r²SCAN gives interstitial H in 2H-molybdenum disulfide (P6₃/mmc) (2H structure, cell fixed at measured values, net charge +1, local symmetry C_3v) a hydrogen–sulfur bond distance in the defect center of 1.363 Å and a net integrated spin magnetization of 0 μ_B.